First-principles data

Q: What does PBE0-D3(BJ) give for the gas-phase reaction TaBr2 → TaBr + Br (remark: a ground state's spin is unsure)?
A: The d(Ta-Br) to the leaving ligand in the reactant is 2.422 Å, the total Mayer-Wiberg bond order to the leaving ligand is 1.03, the relaxed force constant of the dissociating bond is 222 N/m, the QTAIM charge of the leaving ligand in the reactant is -0.59 e and the D_e to unrelaxed fragments is 496 kJ/mol.